* monoclinic Mg2HgZnTe4 [No. 6], Mg_i^0, 32-atom cell, from the pure elements: r²SCAN-L (remark: doubtful: it includes the strain energy of another functional's geometry) E_f -0.40 eV
* monoclinic In3Ga2AlAs6 [No. 6], As_Ga^0 (site 1 of 2), 24-atom cell, from the pure elements: r²SCAN E_f 2.05 eV
* tetragonal TlCuF3 [No. 140], V_Tl^0, 30-atom cell, from the pure elements: r²SCAN+SOC (remark: doubtful: it includes the strain energy of another functional's geometry) E_f 2.51 eV
* MgPd5Ga [P4/mmm], neutral Mg-on-Pd antisite (12-fold site), 28-atom cell, from the pure elements: HSE06 (remark: doubtful: it includes the strain energy of another functional's geometry) E_f -1.31 eV
* Cd6SnO8 [Fm-3m], neutral H interstitial, 30-atom cell, from the pure elements: LDA (remark: doubtful) E_f -0.41 eV
* orthorhombic TcBr3 (technetium(III) bromide) [No. 59], V_Br^0 (site 3 of 4), 32-atom cell, Br-rich: optB88-vdW E_f 2.62 eV
* In5GaN5Sb [P3m1], neutral N vacancy (site 4 of 5), 36-atom cell, from the pure elements: r²SCAN E_f 1.92 eV
* triclinic ordered Sn0.125Ge0.3125Si0.5625 [No. 1], V_Si^0 (site 4 of 9), 32-atom cell, from the pure elements: vdW-DF-C09 (remark: doubtful: it includes the strain energy of another functional's geometry) E_f 1.21 eV